{"compound": "Ca₈Mg₂Pd intermetallic", "space_group": "C2/m, No. 12", "method": "r2SCAN", "formation energy from the elements [eV atom⁻¹]": -0.13}
{"compound": "hafnium nickel arsenide (Hf₃Ni₃As₄)", "space_group": "I4̄3d, No. 220", "method": "r2SCAN", "formation energy from the elements [eV atom⁻¹]": -0.85}
{"compound": "vanadium molybdenum germanide (VMo₂Ge)", "space_group": "P4₂/mmc, No. 131", "method": "r2SCAN", "formation energy from the elements [eV atom⁻¹]": -0.27}
{"compound": "NdMnO3", "space_group": "Pnma", "method": "r²SCAN+U", "formation energy from the elements [eV atom⁻¹]": -2.97}
{"compound": "C₁₆H₁₄O₂", "space_group": "P2₁2₁2, No. 18", "method": "r²SCAN+rVV10", "formation energy from the elements [eV atom⁻¹]": -0.13}
{"compound": "La₂SiO₄I₂", "space_group": "P1̄, No. 2", "method": "r²SCAN+rVV10", "formation energy from the elements [eV atom⁻¹]": -3.08}
{"compound": "sodium iron neptunium oxide (Na₂Fe₂NpO₆)", "space_group": "Cm, No. 8", "method": "r²SCAN+U", "formation energy from the elements [eV atom⁻¹]": -2.24}
{"compound": "sodium indium molybdenum fluoride (Na₂InMoF₈)", "space_group": "Cmmm, No. 65", "method": "r²SCAN+U", "formation energy from the elements [eV atom⁻¹]": -2.88}
{"compound": "ErCmS₃", "space_group": "Cmcm, No. 63", "method": "r2SCAN", "formation energy from the elements [eV atom⁻¹]": -2.34}
{"compound": "C15H22AlNO", "space_group": "P-1", "method": "r²SCAN+rVV10", "formation energy from the elements [eV atom⁻¹]": -0.11}
{"compound": "zinc hydrogen sulfate (Zn(HSO₄)₂)", "space_group": "P2₁/c, No. 14", "method": "r2SCAN", "formation energy from the elements [eV atom⁻¹]": -1.38}
{"compound": "FeRhPtZn intermetallic", "space_group": "F4̄3m, No. 216", "method": "r2SCAN", "formation energy from the elements [eV atom⁻¹]": -0.43}
{"compound": "C₃H₃IO₂", "space_group": "Cmce, No. 64", "method": "r²SCAN+rVV10", "formation energy from the elements [eV atom⁻¹]": -0.40}
{"compound": "Mg₆ZnIn intermetallic", "space_group": "P4/mmm, No. 123", "method": "r2SCAN", "formation energy from the elements [eV atom⁻¹]": -0.05}
{"compound": "La6FeBr10", "space_group": "P41", "method": "r²SCAN+rVV10", "formation energy from the elements [eV atom⁻¹]": -1.85}
{"compound": "ZnFeSiO4·H2O", "space_group": "Cc", "method": "r²SCAN+U", "formation energy from the elements [eV atom⁻¹]": -1.90}
{"compound": "Cs₂TiOF₄", "space_group": "Cmcm, No. 63", "method": "r2SCAN", "formation energy from the elements [eV atom⁻¹]": -3.33}
{"compound": "Pb₃GeO₅", "space_group": "P2₁, No. 4", "method": "r2SCAN", "formation energy from the elements [eV atom⁻¹]": -1.48}
{"compound": "rubidium silver mercury fluoride (Rb₃Ag₂HgF₉)", "space_group": "P3̄m1, No. 164", "method": "r2SCAN", "formation energy from the elements [eV atom⁻¹]": -2.09}
{"compound": "nickel palladium arsenide (NiPd₃As₂)", "space_group": "Ibam, No. 72", "method": "r2SCAN", "formation energy from the elements [eV atom⁻¹]": -0.30}
{"compound": "BaAg₂SiTe₄", "space_group": "I222, No. 23", "method": "r²SCAN+rVV10", "formation energy from the elements [eV atom⁻¹]": -0.61}
{"compound": "SrNiIn intermetallic", "space_group": "C2/m, No. 12", "method": "r2SCAN", "formation energy from the elements [eV atom⁻¹]": -0.33}
{"compound": "Hf₃Ni₂RhGa₃ intermetallic", "space_group": "P6̄2m, No. 189", "method": "r2SCAN", "formation energy from the elements [eV atom⁻¹]": -0.72}
{"compound": "CaLa₂Pt intermetallic", "space_group": "Cmcm, No. 63", "method": "r2SCAN", "formation energy from the elements [eV atom⁻¹]": -0.61}